| compound | space group | system | method | remark | substitution energy E$_{sub}$ [eV] |
|---|---|---|---|---|---|
| Pt$_{2}$CuIn$_{4}$ | #166 | substitutional Pd impurity at the Pt site, 1/8 substitution | optB88-vdW | doubtful: it includes the strain energy of another functional's geometry | 0.20 |